{"compound": "LaNdCu2O2Te2", "space_group": "P4mm, no. 99", "method": "r²SCAN", "remark": "4f levels left out", "distance to the convex hull [meV/atom]": 17, "calculated density [g/cc]": 7.18, "energy of formation including the spin-orbit interaction [eV per atom]": -2.024}